First-principles data

metallic rhodium (Fm$\bar{3}$m, cubic), biaxial tension, ε$_{xx}$ = ε$_{yy}$, σ$_{zz}$ = 0, z ⊥ (100) by GGA-PBEsol → average biaxial true stress at 0.8% equibiaxial strain 3.84 GPa, average biaxial true stress at 2% equibiaxial strain 8.96 GPa, average biaxial true stress at 4% equibiaxial strain 15.9 GPa, average biaxial true stress at 6% equibiaxial strain 21.0 GPa
indium(III) phosphide (F$\bar{4}$3m, cubic), biaxial tension, ε$_{xx}$ = ε$_{yy}$, σ$_{zz}$ = 0, z ⊥ (111) by r2SCAN meta-GGA → average biaxial true stress at 12% equibiaxial strain 10.7 GPa, average biaxial true stress at 14% equibiaxial strain 11.4 GPa, average biaxial true stress at 16% equibiaxial strain 11.8 GPa, average biaxial true stress at 18% equibiaxial strain 12.0 GPa, average biaxial true stress at 20% equibiaxial strain 12.1 GPa, average biaxial true stress at 22% equibiaxial strain 12.0 GPa
hafnium dioxide (P2$_{1}$/c, monoclinic), baddeleyite, a < b < c, β = 100°, (100) biaxial loading, ε$_{xx}$ = ε$_{yy}$ > 0, σ$_{zz}$ = 0 with z normal to the plane by RPBE → average biaxial true stress at 0.8% equibiaxial strain 2.94 GPa, average biaxial true stress at 1.4% equibiaxial strain 4.92 GPa, average biaxial true stress at 1.7% equibiaxial strain 5.81 GPa, average biaxial true stress at 2% equibiaxial strain 6.62 GPa, average biaxial true stress at 2.5% equibiaxial strain 7.81 GPa, average biaxial true stress at 3% equibiaxial strain 8.34 GPa
germanium (Fd$\bar{3}$m, cubic), biaxial tension, ε$_{xx}$ = ε$_{yy}$, σ$_{zz}$ = 0, z ⊥ (100) by r2SCAN meta-GGA → average biaxial true stress at 12% equibiaxial strain 9.74 GPa, average biaxial true stress at 14% equibiaxial strain 10.3 GPa, average biaxial true stress at 16% equibiaxial strain 10.5 GPa, average biaxial true stress at 17.3% equibiaxial strain 10.7 GPa, average biaxial true stress at 18% equibiaxial strain 10.7 GPa, average biaxial true stress at 19% equibiaxial strain 10.4 GPa
aluminium nitride (P6$_{3}$mc, hexagonal), wurtzite, equibiaxial tensile strain in the (10$\bar{1}$0) plane, out-of-plane stress relaxed by RPBE → average biaxial true stress at 0.8% equibiaxial strain 3.03 GPa, average biaxial true stress at 2% equibiaxial strain 7.36 GPa, average biaxial true stress at 4% equibiaxial strain 14.0 GPa, average biaxial true stress at 6% equibiaxial strain 19.8 GPa, average biaxial true stress at 8% equibiaxial strain 24.7 GPa, average biaxial true stress at 10% equibiaxial strain 28.7 GPa
SiO2 (P3121), α-quartz structure, in biaxial tension in (0001), equal strains in the plane, free along its normal by r2SCAN meta-GGA (remark: past the first instability in r2SCAN) → average biaxial true stress at 34% equibiaxial strain 50.4 GPa, average biaxial true stress at 36% equibiaxial strain 53.4 GPa, average biaxial true stress at 38% equibiaxial strain 55.8 GPa, average biaxial true stress at 39% equibiaxial strain 55.9 GPa
Si (Fd-3m), in biaxial tension in (100), equal strains in the plane, free along its normal by GGA-PBEsol → average biaxial true stress at 0.8% equibiaxial strain 1.32 GPa, average biaxial true stress at 2% equibiaxial strain 3.18 GPa, average biaxial true stress at 4% equibiaxial strain 5.93 GPa, average biaxial true stress at 6% equibiaxial strain 8.24 GPa, average biaxial true stress at 8% equibiaxial strain 10.1 GPa, average biaxial true stress at 10% equibiaxial strain 11.6 GPa
nickel monosilicide (Pnma, orthorhombic), MnP-type, b < a < c, equibiaxial tensile strain in the (100) plane, relaxed along the plane normal by GGA-PBEsol (remark: not well converged with the k-mesh, so an early peak may not be real) → average biaxial true stress at 0.8% equibiaxial strain 2.28 GPa, average biaxial true stress at 2% equibiaxial strain 5.06 GPa, average biaxial true stress at 4% equibiaxial strain 9.43 GPa, average biaxial true stress at 5% equibiaxial strain 11.4 GPa, average biaxial true stress at 6% equibiaxial strain 12.7 GPa, average biaxial true stress at 6.8% equibiaxial strain 13.2 GPa